Calculated properties

## •Ga≡N3 defect near the SiO2/GaN(1-100) interface, 0.7 Å into the GaN from interface 2, total charge 0, reaction: Ga• + H2O → Ga-OH + H
HSE06 results
remark: one path at one site in one model; the end was held apart, and is no minimum; not checked against measurements
FS energy referenced to the separated reactants, neutral dangling bond and gas-phase H2O: 1.59 eV

## threefold-coordinated Si atom (O_3≡Si•) near the interface of SiO2 on Si(001) (model 4), 3.3 Å into the amorphous SiO2 from interface 1, total charge 0, reaction: Si• + H2O → Si-OH + H
HSE06 results
remark: one path at one site in one model; the bonds that change differ from those named; only one step of a longer route, starting from an intermediate; not checked against measurements
FS energy referenced to the separated reactants, neutral dangling bond and gas-phase H2O: -0.43 eV